According to r2SCAN+SOC, Cu-site Li (Li_Cu) (site 1 of 2) in Ba2Cu4O8Y (Y124) (25% Li) has a density of states within about 0.4 eV of the Fermi level of 0.518 states/eV per atom.